compound  symmetry  functional  remark  result
FeRhAl2  P4/mmm  PBEsol  -  atomic volume 12.3 Å^3/atom
Mn₆B₂Si  No. 71  MACE-MPA-0 (machine-learned potential)  without LO-TO splitting  highest Γ-point phonon frequency 693 cm^-1